Calculated properties

Within ωB97M-V/SMD//B3LYP-D4, the aqueous cleavage of the Si-O bond of SiF-O at a corner of the cube Si8O12, whose other corners bear H (a cluster model of SiO2) by HF2⁻ (3 further explicit waters, etchant at 1 mol/L, associative path) (remark: this method missed its lab check) is found to have an electronic energy ΔE of the third reaction intermediate (adduct) measured from the separated reactants of -57.3 kJ mol⁻¹, a TS4 electronic energy relative to infinitely separated reactants (Si-O bond scission) of -52.3 kJ mol⁻¹ and an electronic energy of the product complex relative to the isolated reactants of -83.6 kJ mol⁻¹.
the aqueous cleavage of the Si-N bond of Si(NH2)F2-N(SiH3)2 (a cluster model of silicon nitride) by OH⁻ with N(CH3)4⁺ (3 further explicit waters, etchant at 1 mol/L, its parts already together, associative path) was studied in ωB97M-V/SMD//B3LYP-D4 (remark: this method missed its lab check), where its electronic energy ΔE of the third reaction intermediate (adduct) measured from the separated reactants equals -94.4 kJ mol⁻¹, its TS4 electronic energy relative to infinitely separated reactants (Si-N bond scission) equals -84.7 kJ mol⁻¹ and its electronic energy of the product complex relative to the isolated reactants equals -157.3 kJ mol⁻¹.
the wet-etch step in which aqueous HF<sub>2</sub>⁻ breaks the Si-O bond of the SiO<sub>2</sub> cluster model SiF<sub>3</sub>-OSi(OH)<sub>3</sub> (A-type (associative) path, +1 explicit H2O, 1 M etchant) was studied in ωB97M-V/SMD//B3LYP-D4 (remark: this method missed its lab check; with so few waters the separated reactants lie too high, so the etchant seems too reactive), where its electronic energy ΔE of the third reaction intermediate (adduct) measured from the separated reactants equals -119.4 kJ mol⁻¹, its TS4 electronic energy relative to infinitely separated reactants (Si-O bond scission) equals -105.1 kJ mol⁻¹ and its electronic energy of the product complex relative to the isolated reactants equals -133.6 kJ mol⁻¹.